According to PET-OMat-S (machine-learned potential), Hf2GeN [P6_3/mmc, No. 194] has a single-crystal elastic constant C44 of 113.7 GPa, a ν (Hill average) of 0.287, an aggregate compressional wave velocity VP of 4.769 km s⁻¹, a transverse sound velocity vt of the polycrystalline aggregate of 2.607 km s⁻¹ and a Debye temperature from elastic wave velocities of 347.9 K.

According to PBEsol, ordered AlAs0.2Sb0.8 [Cm, No. 8] (remark: without LO-TO splitting) has a top zone-centre optical mode of 335 cm^-1.